Simulation summary

## AgO in P4_2/mmc, ε_biax = +1.5% in the (001) plane
PET-OMat-S (machine-learned potential) results
remark: without LO-TO splitting
ω_max(Γ): 421 cm⁻¹

## InTe in R3m, cell parameters taken from InSe
PET-OMAD-S+D3(BJ) (machine-learned potential) results
remark: without LO-TO splitting
ω_max(Γ): 249 cm⁻¹

## Sn2Ge3SSe4 in Cm
PET-OMat-S (machine-learned potential) results
remark: without LO-TO splitting
ω_max(Γ): 227 cm⁻¹

## LaYTa2O8 in C2
r²SCAN results
remark: without LO-TO splitting
ω_max(Γ): 813 cm⁻¹

## Cd3PbSe4 in Amm2
GGA-PBEsol results
remark: without LO-TO splitting
ω_max(Γ): 176 cm⁻¹

## PtSSe, ultrathin sheet
GFN1-xTB (tight binding) results
remark: without LO-TO splitting
ω_max(Γ): 298 cm⁻¹

## ordered ZnS0.5Se0.5 in P6_3mc
SevenNet-l3i5 (machine-learned potential) results
remark: without LO-TO splitting
ω_max(Γ): 304 cm⁻¹

## Ga2S3, ultrathin sheet
PET-OMat-S (machine-learned potential) results
remark: without LO-TO splitting
ω_max(Γ): 331 cm⁻¹